Crystal & Symmetry & Case & Method & Result \\
\hline
C6H14N2 & #14 & biaxial ε∥ = +1.5%, (001) plane & HSE06+D3 & calculated lowest direct bandgap 5.865 eV; direction-averaged hole mass mh (harmonic mean) 2.184 m_0 \\
CrPtF6 & #163 & - & r2SCAN+rVV10 & maximum local spin moment 2.572 μB \\
Cd2Hg2SeTe3 & #156 & - & DFT-PBEsol & Voigt–Reuss–Hill shear modulus 13.17 GPa; Young's modulus E in the Hill approximation 35.86 GPa; C11 61.25 GPa; C12 37.04 GPa; C13 29.60 GPa; C33 73.08 GPa \\
Pt7Al & #225 & - & EAM (force field) & longitudinal sound speed in the polycrystalline material 4.243 km s⁻¹; shear sound speed (polycrystalline) 1.791 km s⁻¹; Debye temperature from elastic constants 244.3 K \\